| Crystal | System | Method | Remark | Result |
|---|---|---|---|---|
| In-Zn-O in the amorphous phase (In:Zn at. ratio 2:1) | In atom (bonded to 5 O; 3.30 Å from the defect) at an O vacancy holding two H (charge +2; as one H on metal and a hydroxyl; the missing O was bonded to 1 In and 2 Zn; nearest metals Zn at 1.7 Å, In at 2.1 Å, Zn at 2.5 Å, In at 3.4 Å and In at 3.5 Å) | r²SCAN | such values missed their lab check, which had only other elements; a learned potential made the glass | C_Q(¹¹⁵In) 181 MHz; EFG tensor asymmetry 0.77 |
| In-Zn-O in the amorphous phase (In:Zn at. ratio 5:1) | In atom (bonded to 6 O; 3.86 Å from the defect) at interstitial H (charge -1; as H on metal; nearest metals In at 1.8 Å, Zn at 1.9 Å, In at 2.8 Å, Zn at 2.9 Å and In at 2.9 Å) | LAK on r2SCAN geometries | such values missed their lab check, which had only other elements; a learned potential made the glass; usually not the lowest form at this charge | C_Q(¹¹⁵In) -227 MHz |
| In-Zn-O in the amorphous phase (In:Zn at. ratio 1:5) | In atom (bonded to 5 O; 2.50 Å from the defect) at interstitial H (charge +1; as a hydroxyl; nearest metals In at 2.5 Å, Zn at 2.5 Å, Zn at 2.6 Å, Zn at 2.8 Å and Zn at 2.8 Å) | HSE06 on r2SCAN geometries | such values missed their lab check, which had only other elements; a learned potential made the glass; includes a lasting rearrangement of the glass | C_Q(¹¹⁵In) 249 MHz |
| amorphous 3:1:1 indium-gallium-zinc oxide | In atom (neighbours O at 2.14, 2.17, 2.23, 2.26 and 2.35 Å; H at 1.85 Å; nearest metal Zn at 3.11 Å; 1.85 Å from the defect) at interstitial H (charge -1; as H on metal; nearest metals In at 1.8 Å, In at 2.0 Å, Ga at 3.2 Å, Zn at 3.3 Å and Ga at 3.5 Å) | LAK on r2SCAN geometries | such values missed their lab check, which had only other elements; a learned potential made the glass; usually not the lowest form at this charge | C_Q(¹¹⁵In) 129 MHz; EFG tensor asymmetry 0.85 |
| In-Ga-O in the amorphous phase (In:Ga at. ratio 1:1) | In atom (with a share of the trapped electrons; neighbours O at 2.07, 2.25, 2.27 and 2.30 Å; nearest metal In at 2.75 Å; 1.87 Å from the defect) at an O vacancy with one H 2.5 Å away (charge -1; as H on metal; the missing O was bonded to 3 In; the metals nearest to the vacant site are In at 1.6 Å, In at 1.9 Å, In at 2.2 Å, Ga at 3.2 Å and In at 3.5 Å) | r²SCAN | such values missed their lab check, which had only other elements; a learned potential made the glass; metals trap two of the electrons, and in HSE06 such forms are almost never as stable as charge +1 | C_Q(¹¹⁵In) -390 MHz; EFG tensor asymmetry 0.52 |
| amorphous 4:1:1 indium-gallium-zinc oxide | In atom (bonded to 5 O; 3.89 Å from the defect) at an O vacancy holding one H (charge -1; as H on metal; the missing O was bonded to 4 In; nearest metals In at 1.9 Å, In at 1.9 Å, In at 2.2 Å, In at 2.7 Å and In at 3.9 Å) | HSE06 on r2SCAN geometries | such values missed their lab check, which had only other elements; a learned potential made the glass; it may ionize in a larger cell; metals trap two of the electrons, and in HSE06 such forms are almost never as stable as charge +1 | C_Q(¹¹⁵In) 395 MHz |
| amorphous 2:3:1 indium-gallium-zinc oxide | In atom (bonded to 6 O at 2.09 to 2.33 Å), defect-free, quenched sample 8 | r2SCAN with semicore states | such values missed their lab check, which had only other elements; a learned potential made the glass | C_Q(¹¹⁵In) 133 MHz |
| In-Ga-O in the amorphous phase (In:Ga at. ratio 3:1) | In atom (bonded to 6 O at 2.16 to 2.28 Å), defect-free, quenched sample 5 | r2SCAN with semicore states | such values missed their lab check, which had only other elements; a learned potential made the glass | C_Q(¹¹⁵In) 104 MHz |
| In-Zn-O in the amorphous phase (In:Zn at. ratio 1:2) | In atom (bonded to 5 O at 2.02 to 2.27 Å), defect-free, quenched sample 7 | LAK on r2SCAN geometries | such values missed their lab check, which had only other elements; a learned potential made the glass | C_Q(¹¹⁵In) 109 MHz |
| amorphous 10:1:1 indium-gallium-zinc oxide | In atom (bonded to 5 O; 3.40 Å from the defect) at an O vacancy with one H 2.6 Å away (charge -1; as H on metal; the missing O was bonded to 3 In; the metals nearest to the vacant site are In at 1.9 Å, In at 2.2 Å, In at 2.3 Å, In at 2.9 Å and Zn at 3.2 Å) | r²SCAN | such values missed their lab check, which had only other elements; a learned potential made the glass; it may ionize in a larger cell; metals trap two of the electrons, and in HSE06 such forms are almost never as stable as charge +1 | C_Q(¹¹⁵In) 178 MHz; EFG tensor asymmetry 0.47 |
| In-Ga-O in the amorphous phase (In:Ga at. ratio 2:1) | In atom (bonded to 6 O; 3.16 Å from the defect) at interstitial H (charge -1; as H on metal; nearest metals In at 1.9 Å, In at 1.9 Å, Ga at 2.6 Å, In at 3.2 Å and Ga at 3.3 Å) | HSE06 on r2SCAN geometries | such values missed their lab check, which had only other elements; a learned potential made the glass; usually not the lowest form at this charge; includes a lasting rearrangement of the glass | C_Q(¹¹⁵In) 145 MHz |
| In2O3 (amorphous) | In atom (with a share of the trapped electrons; neighbours O at 2.09, 2.27, 2.30 and 2.61 Å; nearest metal In at 2.80 Å; 1.85 Å from the defect) at an O vacancy (charge 0; the missing O was bonded to 3 In; nearest metals In at 1.9 Å, In at 2.0 Å, In at 2.3 Å, In at 2.5 Å and In at 3.4 Å) | LAK on r2SCAN geometries | such values missed their lab check, which had only other elements; a learned potential made the glass; it may ionize in a larger cell; includes a lasting rearrangement of the glass | C_Q(¹¹⁵In) -456 MHz; EFG tensor asymmetry 0.26 |
| amorphous InGaZnO4 (cooled at 3 K/ps) | In atom (bonded to 6 O; 3.93 Å from the defect) at an O vacancy (charge +2; the missing O was bonded to 2 Ga and 2 Zn; nearest metals Ga at 2.1 Å, Zn at 2.2 Å, Zn at 2.3 Å, Ga at 2.4 Å and In at 3.4 Å) | r²SCAN | such values missed their lab check, which had only other elements; a learned potential made the glass | C_Q(¹¹⁵In) -148 MHz; EFG tensor asymmetry 0.67 |
| amorphous 3:2:1 indium-gallium-zinc oxide | In atom (bonded to 4 O; to 6 O without the defect; 3.59 Å from the defect) at an O vacancy holding two H (charge 0; as two H on metals; the missing O was bonded to 2 In and 2 Ga; nearest metals Ga at 1.6 Å, Ga at 1.9 Å, In at 2.9 Å, In at 3.4 Å and In at 3.5 Å) | HSE06 on r2SCAN geometries | such values missed their lab check, which had only other elements; a learned potential made the glass; includes a lasting rearrangement of the glass | C_Q(¹¹⁵In) 263 MHz |
| amorphous 2:1:1 indium-gallium-zinc oxide | In atom (bonded to 4 O; 3.85 Å from the defect) at an O vacancy with one H 2.6 Å away (charge -1; as H on metal; the missing O was bonded to 3 In; the metals nearest to the vacant site are In at 1.7 Å, In at 1.8 Å, In at 2.3 Å, In at 3.1 Å and Ga at 3.4 Å) | LAK on r2SCAN geometries | such values missed their lab check, which had only other elements; a learned potential made the glass; it may ionize in a larger cell; metals trap two of the electrons, and in HSE06 such forms are almost never as stable as charge +1 | C_Q(¹¹⁵In) 145 MHz |
| amorphous 2:1:2 indium-gallium-zinc oxide | In atom (bonded to 4 O; 2.99 Å from the defect) at interstitial H (charge -1; as H on metal; nearest metals Zn at 1.6 Å, Ga at 2.9 Å, In at 3.0 Å, Zn at 3.0 Å and In at 3.5 Å) | HSE06 on r2SCAN geometries | such values missed their lab check, which had only other elements; a learned potential made the glass; usually not the lowest form at this charge | C_Q(¹¹⁵In) -331 MHz |
| amorphous In-Ga-Zn oxide (In:Ga:Zn = 1:2:1) | In atom (bonded to 5 O; to 6 O without the defect; 2.84 Å from the defect) at an O vacancy holding one H (charge +1; as H on metal; the missing O was bonded to 1 In and 2 Ga; nearest metals Ga at 1.6 Å, Ga at 2.8 Å, In at 2.8 Å, In at 2.9 Å and Zn at 3.2 Å) | r²SCAN | such values missed their lab check, which had only other elements; a learned potential made the glass | C_Q(¹¹⁵In) 319 MHz; EFG tensor asymmetry 0.77 |
| In-Ga-O in the amorphous phase (In:Ga at. ratio 1:2) | In atom (bonded to 5 O at 2.03 to 2.32 Å), defect-free, quenched sample 7 | r2SCAN with semicore states | such values missed their lab check, which had only other elements; a learned potential made the glass | C_Q(¹¹⁵In) -274 MHz |